Computed values

With HSE06, we obtain for Mg on Al's site in theta-Al2O3 [C2/m] (on the Al site with 6 O neighbours at a mean 1.93 Å, net spin 2 μB at charge +1 and 1 μB at charge 0) a transition level above valence band (+1/0) of 0.19 eV and a transition level below conduction band (+1/0) of 6.38 eV.

With r²SCAN with HSE06 band edges + a polaron self-interaction correction, we obtain for Sr on In's site in InAlP2 [P-4m2] (remark: may be too deep; this method missed its lab check) a transition level above valence band (0/-1) of 0.56 eV and a transition level below conduction band (0/-1) of 1.70 eV.

Calculations on carbon incorporated on the selenium sublattice (CSe) in ordered ZnSe0.25S0.75 [P-43m] (atomically ordered alloy) with r²SCAN with HSE06 band edges (remark: a charge may not be stable; the host's gap may be too narrow) yield a transition level above valence band (+3/+2) of 0.29 eV and a transition level below conduction band (+3/+2) of 2.74 eV.

With r2SCAN, we obtain for S on O's site next to interstitial H in monoclinic HfO2 [P21/c] (in its lowest form at each charge) (remark: not checked against measurements) a transition level above valence band (+3/+1) of 1.03 eV, a pressure coefficient of the transition level's height above the valence band (+3/+1) of -15 meV/GPa and a pressure coefficient of the transition level's depth below the conduction band (+3/+1) of 21 meV/GPa.

With r²SCAN+rVV10+SOC, we obtain for an adatom of Pd on free-standing monolayer 1T-PtS2 (remark: such values missed their lab check) a transition level above valence band (+1/0) of 0.20 eV, a transition level below conduction band (+1/0) of 1.81 eV, a transition level relative to the vacuum level (+1/0) of -6.40 eV, a transition level above valence band (0/-1) of 2.10 eV, a transition level below conduction band (0/-1) of -0.08 eV and a transition level relative to the vacuum level (0/-1) of -4.50 eV.

Calculations on Al on Si's site next to Al on Si's site in 4H-SiC [P63mc] (in its lowest form at each charge) with HSE06 (remark: the spin is unsure; its two charges lie on unlike sites or axes; not checked against measurements) yield a transition level above valence band (0/-1) of 0.25 eV, a pressure coefficient of the transition level's height above the valence band (0/-1) of 1 meV/GPa and a pressure coefficient of the transition level's depth below the conduction band (0/-1) of 2 meV/GPa.

With HSE06, we obtain for CH on Se's site in free-standing monolayer 1T-ZrSe2 (remark: such values missed their lab check) a transition level above valence band (+1/-1) of 0.25 eV, a transition level below conduction band (+1/-1) of 0.95 eV and a transition level relative to the vacuum level (+1/-1) of -5.93 eV.

With DD-RSH-CAM, we obtain for antimony incorporated on the magnesium sublattice (SbMg) in ordered Mg0.5Zn0.5Se [P-4m2] (atomically ordered alloy) a transition level above valence band (+3/+2) of 0.61 eV, a transition level below conduction band (+3/+2) of 3.15 eV, a transition level above valence band (+2/+1) of 1.11 eV, a transition level below conduction band (+2/+1) of 2.64 eV, a transition level above valence band (+1/0) of 2.50 eV and a transition level below conduction band (+1/0) of 1.25 eV.

With DD-RSH-CAM, we obtain for copper in an interstitial position (Cu(i)) in Si2CN4 (silicon carbodiimide nitride) [Aea2] (remark: a lower state may be missing; less sure for a partly filled d or f shell; the carriers may be the host's own; a charge may not be stable; this method missed its lab check) a transition level above valence band (-2/-3) of 6.01 eV and a transition level below conduction band (-2/-3) of 1.45 eV.

With HSE06, we obtain for osmium incorporated on the titanium sublattice (OsTi) in tetragonal STO (net magnetization 2 μB (q = 0), 1 μB (q = -1)) (remark: depends on the cell's size; may include a distortion of the host itself) a transition level above valence band (0/-1) of 2.87 eV and a transition level below conduction band (0/-1) of 0.48 eV.

Calculations on iron incorporated on the boron sublattice (FeB) in zinc-blende boron nitride (μ_tot(q = +1) = 4 μB, μ_tot(q = 0) = 5 μB, q = +1 in a metastable atomic configuration) with HSE06 (remark: a lower electronic state was found) yield a transition level above valence band (+1/0) of 0.45 eV and a transition level below conduction band (+1/0) of 5.34 eV.

Calculations on molybdenum in an interstitial position (Mo(i)) in zircon (ZrSiO4) with HSE06 (remark: a lower state may be missing; less sure for a partly filled d or f shell; the host's gap may be too narrow; this method missed its lab check) yield a transition level above valence band (+3/+2) of 2.89 eV, a transition level below conduction band (+3/+2) of 3.56 eV, a transition level above valence band (+2/+1) of 4.05 eV, a transition level below conduction band (+2/+1) of 2.41 eV, a transition level above valence band (+1/0) of 4.93 eV and a transition level below conduction band (+1/0) of 1.53 eV.